DFT results

Compound, Symmetry, Case, Theory, Computed smallest direct gap [eV], experiment
BaCdF4, R-3m, -, PBE, 4.100, -
Al4Se3S, P3m1, -, PBE+D3(BJ), 2.183, -
WMoO6, Pmm2, -, PBE, 0.760, -
YScInN3, P3m1, -0.8% biaxial strain in the (11-20) plane, revPBE, 2.076, -
zinc-blende ZnS, -, +3% [110]/[001] shear strain, GW (G0W0@LDA), 3.297, "unstrained ZnS (sphalerite, F-43m): band gap 3.6 eV (at Γ)"
Sr2Zn3O5, Immm, at 4 GPa, PBEsol, 1.402, -
GeSi2, P-3m1, "+2.4% uniaxial strain along [1-100], other dimensions held", GFN1-xTB (tight binding), 1.076, -
3R-MoS2, R3m, -, non-SCC DFTB+LJ (tight binding), 2.195, -
GeYSb₃Te₇, "P3m1, no. 156", -, rev-vdW-DF2, 0.432, -
SnSi2, Cm, -, PBEsol, 0.461, -
SnO2, Fd-3m, -, GW (G0W0@PBE), 3.340, SnO2 (P42/mnm): band gap 3.6 eV (0 K)
ordered MgGe₀.₅Si₀.₅O₃, "R3, no. 146", -, GW (G0W0@PBE), 6.982, -